DFT-r2SCAN gives Cu2HgGeSe3S (Cm) a square root of the per-axis mean-square displacement (MSD) of Cu at 0 K of 0.055 Å, a square root of the per-axis mean-square displacement (MSD) of Hg at 0 K of 0.045 Å, a square root of the per-axis mean-square displacement (MSD) of Ge at 0 K of 0.042 Å, a square root of the per-axis mean-square displacement (MSD) of Se at 0 K of 0.043 Å and a square root of the per-axis mean-square displacement (MSD) of S at 0 K of 0.051 Å.